Simulation summary

compound & symmetry & case & theory & remark & result \\
\hline
bare Ru(0001) & - & reaction Ru(C6H6)(chd) → C12H13Ru* + H* (by C-H scission; Ru(C6H6)(chd) = (benzene)(1,3-cyclohexadiene)ruthenium) at a full inhibitor layer of aniline (bound by aniline → C6H6N* + ½ H2; 1.9 per nm²), less one molecule per cell,, 1.57 nm² cell & r2SCAN+rVV10 & not checked against measurements; an unconfirmed saddle & apparent activation energy relative to the separated reactants -2.42 eV; E$_{TS}$ − E$_{IS}$, with the adsorbed state as initial state (IS) 0.48 eV; change in transition-state energy due to the inhibitor (inhibited − uninhibited, most favorable site on each) 0.70 eV \\
a-InGaZnO (In:Ga:Zn = 5:1:3) & - & In atom (bonded to 5 O; to 6 O without the defect; 2.82 Å from the defect) at an O vacancy (charge +2; the missing O was bonded to 2 In and 2 Zn; nearest metals Zn at 2.3 Å, In at 2.6 Å, Zn at 2.8 Å, In at 2.8 Å and Ga at 3.1 Å) & r2SCAN & such values missed their lab check, which had only other elements; a learned potential made the glass; includes a lasting rearrangement of the glass; the sign means little, as η is near 1 & C_Q(¹¹⁵In) 170 MHz; asymmetry parameter η of the electric field gradient tensor 0.99 \\
H$_{2}$ on O-precovered Mo(110) (10.7 O/nm²) & - & A = 1.12 nm² & RPBE//rev-vdW-DF2 & the same calculation in rev-vdW-DF2 missed its lab check on clean surfaces; the layer has a lower arrangement that the search missed & adsorption energy E$_{ads}$ (negative = bound) 0.01 eV \\
amorphous InGaZnO4 with 6.9 OH per nm² & - & reaction O-H* + O-GaMe2* → (O)2GaMe* + CH4 (later ligand exchange; following O-H* + GaMe3 → O-GaMe2* + CH4; the grafted Ga is bonded to two O of the surface), 1.16 nm² cell & rev-vdW-DF2//r2SCAN+rVV10 & not checked against measurements; one patch of a glass that a learned potential made & reaction energy to separated products at the most favorable site found 0.20 eV \\
GeSi$_{3}$ & P-4m2, tetragonal & Al incorporated on the Ge sublattice (AlGe), ordered phase of the alloy & r2SCAN with HSE06 band edges + a hydrogenic model with r2SCAN's band mass & this method missed its lab check & (1−/0) defect level above the top of the valence band 0.03 eV; (1−/0) defect level below the bottom of the conduction band 0.90 eV \\
dissociation of adsorbed CH$_{3}$CCCCH$_{2}$ into adsorbed CH$_{2}$CCCCH$_{2}$ and adsorbed H on the Ru/Si-terminated (110) surface of CsCl-type RuSi & - & - & harmonic transition-state theory on r2SCAN+rVV10//rev-vdW-DF2 & the same calculation in rev-vdW-DF2 missed its lab check on barriers & log₁₀ of the forward rate constant k$_{f}$ (s⁻¹) at 200 °C 5.7; log₁₀ of the forward rate constant k$_{f}$ (s⁻¹) at 300 °C 6.9; log₁₀ of the forward rate constant k$_{f}$ (s⁻¹) at 400 °C 7.8; log10 of the reverse rate constant in s⁻¹ at 300 °C, per site at unit coverages 7.9 \\
the Si adatom on Si-terminated MnP-type NiSi(011) & - & ideal cut, lowest-energy termination & PBEsol & the same calculation in r2SCAN missed its lab check on pure metals' adatoms & E$_{m∥}$, migration barrier in the [100] direction 0.79 eV; migration barrier across [100] 0.26 eV \\
SiOCN (amorphous, 11 at% H, model formula Si$_{40}$O$_{40}$N$_{18}$C$_{10}$H$_{14}$) & - & reaction Si-O + HF → Si-F + H-O of one molecule with one Si-O bond, at one 1.65 Å bond picked for a low transition state, with the attacked Si bonded to 1 O, 2 N and 1 C, and the leaving O to 2 Si at an angle of 121° to the bond & r2SCAN+rVV10 & not checked against measurements; the glass is a bond-switching model & energy of the pre-reaction complex relative to the gas-phase molecule and the bare glass -0.62 eV \\
gas-phase ion-pair dissociation e⁻ + AlOF$_{2}$ → AlOF⁺ + F⁻ + e⁻ & - & - & ωB97M-V//ωB97X-D3(BJ) & not checked against measurements & reaction threshold energy from thermochemistry at 0 K 11.83 eV \\
the aqueous cleavage of the Si-Si bond of SiH(OH)-SiH2 in the ring SiH(OH)(SiH2)3 (a cluster model of amorphous silicon) by HF2⁻ & - & 3 further explicit waters, etchant at 1 mol/L, associative path & ωB97M-V/SMD//B3LYP-D4 & this method missed its lab check & Gibbs free energy of the product complex relative to the separated reactants at 25 °C -150.9 kJ mol⁻¹ \\
the gas-phase dissociative ionization e⁻ + Sb(OH)2 → Sb(OH)⁺ + OH + 2 e⁻ & - & - & r2SCAN-D4//ωB97X-D3(BJ) & not checked against measurements & reaction threshold energy from thermochemistry at 0 K 11.40 eV \\
gas-phase reaction Al(CH3CH(CH2)CH3)2(EtCp) → AlH(CH3CH(CH2)CH3)(EtCp) + CH3C(CH2)CH3 & - & - & ωB97M(2)//PBE0-D3(BJ) & the same calculation in ωB97M-V missed its lab check & reaction enthalpy at 298 K 102.6 kJ mol⁻¹ \\